First-principles data

trigonal Gd1 Li3 P2 (P-3m1) / r²SCAN / specific heat at constant volume at 298 K 0.531 J/g·K
ThFe4P12 (Im-3) / r²SCAN / specific heat at constant volume at 298 K 0.420 J/g·K
tetragonal Li1 N1 Sr1 (P4_2/mmc) / r²SCAN / specific heat at constant volume at 298 K 0.572 J/g·K
NaSbCl2F4 (P42/m) / r²SCAN / specific heat at constant volume at 298 K 0.589 J/g·K
rhombohedral O24 P6 Sn3 W1 (R3) / r²SCAN / specific heat at constant volume at 298 K 0.489 J/g·K
PdF2-type cobalt(II) fluoride / r²SCAN+U / specific heat at constant volume at 298 K 0.659 J/g·K
orthorhombic Ag3 Cs1 Er2 Te5 (Cmcm) / r²SCAN+rVV10 / specific heat at constant volume at 298 K 0.189 J/g·K
monoclinic Ba2 Bi1 Ga1 O1 (P2_1/m) / r²SCAN+rVV10 / specific heat at constant volume at 298 K 0.207 J/g·K
monoclinic Bi1 Ca1 La1 O6 Sr1 (Pc) / r²SCAN / specific heat at constant volume at 298 K 0.363 J/g·K
orthorhombic As1 Be1 P1 Si1 (I2_12_12_1) / r²SCAN / specific heat at constant volume at 298 K 0.546 J/g·K
tetragonal Ba1 Cu2 F2 S2 Sr1 (P4mm) / r²SCAN / specific heat at constant volume at 298 K 0.411 J/g·K
La4Bi2O9 (P1) / r²SCAN / specific heat at constant volume at 298 K 0.288 J/g·K